We ran r2SCAN+rVV10 on AlNbO4 (space group Pnc2) (uniaxial strain ε = +1.6% along [100]) and found that its computed band-gap energy is 3.5 eV.

When La2ZrN3 (space group P-3m1) is calculated with PBEsol, the electrical resistivity at 300 K is 23 micro-ohm cm.

When Hg4CdS5 (space group I-4m2) is calculated with r2SCAN (remark: doubtful: the gap is so narrow that the bands may be crossed or inverted), the computed smallest direct gap is 0.105 eV.

We ran TM on zinc blende Sn0.5Ge0.5 ((001)-plane biaxial strain: +3%) (remark: doubtful: the differences between the cells may be largely numerical noise or rounding) and found that its mean in-plane stress σ_∥ (positive = tensile) is 1.988 GPa.

We ran LDA on Cd3In2GaP3Se3 (space group Cm) (pressure: 3 GPa) and found that its cell volume per atom is 24 Å^3/atom.

We ran r2SCAN on Ti2ZrC (space group C2/m) and found that its minimum optical phonon frequency ω_min at the Γ point (imaginary modes negative) is -26.46 cm^-1.

We ran PBEsol on TiAuIn (space group P63/mmc) (remark: without LO-TO splitting) and found that its top zone-centre optical mode is 197 cm^-1.

We ran r2SCAN on BaCuBi (space group P-6m2) and found that its crystallographic density D_x is 7.334 g cm⁻³, its average distance from each atom to its closest neighbor is 3.017 Å, its lattice constant a is 4.683 Å, its unit-cell edge length c is 4.885 Å and its average Bi-site bond length (3 nearest neighbors) is 2.704 Å.

When PdPtSn2S8 (space group P-1) ((100)-plane biaxial strain: +3.6%) is calculated with rev-vdW-DF2, the cell volume per atom is 22 Å^3/atom.

We ran HSE06 on Cu5SnSi (space group P4/mmm) and found that its computed band-gap energy is 0.0 eV.

When CuAg3 (space group P-6m2) is calculated with r2SCAN, the computed band-gap energy is 0.0 eV.

We ran rigid-ion Morse (force field) on thortveitite-type Sc2Si2O7 ((100)-plane biaxial strain: -3%) and found that its energy difference ΔE with respect to the unstrained lattice is 20.81 meV atom⁻¹ and its mean in-plane stress σ_∥ (positive = tensile) is -9.720 GPa.